DFT results

| compound | space group | system | functional | remark | result |
|---|---|---|---|---|---|
| cubic F$_{3}$HgNi | Pm$\bar{3}$m | - | r2SCAN meta-GGA | - | volume 13 Å³/atom |
| orthorhombic BaO$_{6}$SnTi$_{2}$ | Amm2 | - | r2SCAN meta-GGA | - | calculated E$_{g}$ (direct) 2.249 eV |
| orthorhombic B$_{2}$Ga$_{2}$N$_{3}$P | Pmm2 | P = 2 GPa | DFT-LDA | doubtful | reciprocal of the direction-averaged inverse hole effective mass 1.130 m0 |
| rhombohedral Si$_{2}$TaZr | R$\bar{3}$m | +2% (0001) biaxial strain | DFT (PBEsol) | - | strain perpendicular to the (0001) plane -3.110 % |